DFT results

| Compound | Space group | Functional | Elastic stiffness c44 [GPa] | Isotropic Poisson ratio (VRH) | vL (polycrystal) [km/s] | Transverse acoustic velocity vT in polycrystalline form [km/s] | Debye temperature from elastic constants [K] |
|---|---|---|---|---|---|---|---|
| CuMg2 | Fm-3m | DFT (PBEsol) | 9.65 | 0.370 | 4.651 | 2.111 | 261.0 |
| B5AlN4As2 | R3 | MACE-MPA-0 (machine-learned potential) | 44.82 | 0.300 | 7.330 | 3.918 | 600.9 |
| Al2Co2IrFeTi2 | P-4m2 | SevenNet-l3i5 (machine-learned potential) | 82.85 | 0.352 | 6.055 | 2.893 | 412.6 |
| InMn7N2 | P4/mmm | MACE-MPA-0 (machine-learned potential) | 78.24 | 0.254 | 5.577 | 3.203 | 470.5 |